Calculated properties

According to HSE12s, the (111) surface of Mg2C (Fm-3m) (9.4 Å film) has a calculated VBM–CBM gap of 1.18 eV.
At the r²SCAN level, a neutral Co interstitial in CoAl2 (P4/mmm) (24-atom cell) shows an electronic DOS in a window of about ±0.4 eV centered on the Fermi energy of 0.400 states/eV per atom.
According to vdW-DF2, CaLa2AgAu5 (Amm2) (remark: doubtful: it includes the strain energy of another functional's geometry) has an energy of mixing ΔE_mix (reference states: CaLa2Ag6 and CaLa2Au6, both in space group P6/mmm) of -14.24 meV atom⁻¹.
According to r²SCAN, the BaIr4Si4(001) surface (I4/m) (8.2 Å thick film) has a mean NN distance of 2.446 angstrom, a separation of the film's two opposite outermost atomic planes of 6.470 angstrom and a separation of the closest pair of atoms of 2.295 angstrom.
At the MACE-MPA-0 (machine-learned potential) level, a neutral V(Y) center (6-fold site) in Y7CoI12 (R-3) (40-atom cell, chemical potentials of the pure elements) shows a formation enthalpy of 1.14 eV.
According to PBEsol, LaNbPO (P4/nmm) has a lowest zone-centre optic mode frequency (negative when imaginary) of 68.22 cm-1.
At the r²SCAN level, Ca5Zn3 (Fmmm) shows a unit-cell edge length a of 10.98 angstrom, a length of lattice vector b of 10.99 angstrom and a c-axis length of 15.63 angstrom.
According to PBEsol, a neutral V(Co) center (9-fold site) in Hf2Co12Si7 (P-6) (42-atom cell, chemical potentials of the pure elements) (remark: doubtful) has a formation enthalpy of 2.10 eV.
According to rMS-RPBEl, fluorite-type PtSn2 (Fm-3m) has an electronic DOS in a window of about ±0.4 eV centered on the Fermi energy of 0.346 states/eV per atom.
According to r2SCAN+D4, a neutral V(Zn) center in CuZnF5 (C2/c) (28-atom cell, chemical potentials of the pure elements) (remark: not the ground state; doubtful: it includes the strain energy of another functional's geometry) has a formation enthalpy of 8.82 eV.
At the HSE06 level, a Zn(Cu) center in Cu2HgGeS2Te2 (Fmm2) (1 in every 8 substituted) shows a substitution energy of 0.04 eV.
At the PET-OMat-S (machine-learned potential) level, Re substituting for Fe in FeSi (Pm-3m) (1 in 16) shows a substitution energy of 1.24 eV.
According to sX-LDA, a Ca(Sr) center in Sr2H3NO6 (P-62m) (1 in every 4 substituted) has a calculated widest DOS gap near the Fermi level EF of 4.676 eV and a calculated E_LUMO − E_HOMO of 4.676 eV.
According to HISS, a neutral V(N) center (6-fold site) in Ca3MnN3 (Cmcm) (56-atom simulation cell) (remark: doubtful) has a total magnetic moment per cell of 1 μ_B.
According to LDA, a Cl(Se) center (site 1 of 7) in ZrSn3SSe7 (P1) (1 in every 14 substituted) (remark: doubtful: it includes the strain energy of another functional's geometry) has a substitution energy of -1.62 eV.
According to CHGNet 0.3.0 (machine-learned potential), BaFeNiP2O8 (R3) has an average volume per atom of 12.8 Å³/atom.
According to r2SCAN+SOC, Nb2PtAl3 (P63/mmc) has an electronic DOS in a window of about ±0.4 eV centered on the Fermi energy of 0.393 states/eV per atom.
At the HSEsol level, Ba4ZnAl (P4/mmm) shows an electronic DOS in a window of about ±0.4 eV centered on the Fermi energy of 0.771 states/eV per atom.
According to r2SCAN+D4, the ordered Sr0.8Ca0.2O(110) surface (I4/m) (5.6 Å thick film) has an ionization energy of 3.41 eV.
At the vdW-DF-cx level, a (110)-oriented slab of NiFe (approximately 10 Å thick, {110} in cubic notation, with cobalt replacing the outermost iron) shows a work function Φ of 4.09 eV.
At the r2SCAN+SOC level, the Ti5Pd(100) surface (Cmmm) (4.4 Å thick film) shows a work function Φ of 4.04 eV.
At the rev-vdW-DF2 level, an I(Te) center (site 1 of 3) in Pt3PdTe8 (C2/m) (1 in every 24 substituted) shows an electronic DOS in a window of about ±0.4 eV centered on the Fermi energy of 0.418 states/eV per atom.
At the HSE06 level, Ag2ZnGeTe4 (I-4) shows a calculated E_LUMO − E_HOMO of 0.868 eV.
According to r²SCAN, the MoRhCo2(11-20) surface (P3m1) (6.6 Å thick film) has a mean NN distance of 2.460 angstrom, a separation of the film's two opposite outermost atomic planes of 5.329 angstrom and a separation of the closest pair of atoms of 2.332 angstrom.
According to r2SCAN+D3(BJ), the (100) surface of V3Cu (Cmmm) (9.2 Å film) has an electronic DOS in a window of about ±0.2 eV centered on the Fermi energy of 0.990 states/eV per atom.
According to SevenNet-l3i5 (machine-learned potential), the (100) surface of Cd2HgS2Se (Cmc21) (12.6 Å film) has a surface energy of 0.29 J m-2.
At the PBEsol level, a neutral V(Sn) center in Y3NiGa3Sn2 (P31m) (27-atom simulation cell) shows an electronic DOS in a window of about ±0.4 eV centered on the Fermi energy of 0.492 states/eV per atom.
According to r2SCAN+SOC, a Sb(Nb) center in NbMo2CrN4 (P3m1) (1 in every 4 substituted) has an electronic DOS in a window of about ±0.4 eV centered on the Fermi energy of 0.452 states/eV per atom.
At the HISS level, a neutral Xe(i) center in YRhAu2 (I-4m2) (32-atom simulation cell) (remark: doubtful: a label or description may not fit the structure that was computed) shows an electronic DOS in a window of about ±0.4 eV centered on the Fermi energy of 0.276 states/eV per atom.
At the BEEF-vdW level, a neutral Ru vacancy (site 2 of 7) in Ti3Ta2Nb2Ru7 (Pm) (28-atom cell) shows an electronic DOS in a window of about ±0.4 eV centered on the Fermi energy of 0.650 states/eV per atom.
According to PBEsol, N substituting for O (next to 2 Ge and 1 Pd) in a sheet of Pd2GeO6 (1 in 30) has a total magnetic moment per cell of 1 μ_B and a max. atomic spin moment ms of 0.560 μ_B.
According to MACE-MPA-0 (machine-learned potential), PtAl4Ga (P4/mmm) has an average volume per atom of 17.9 Å³/atom.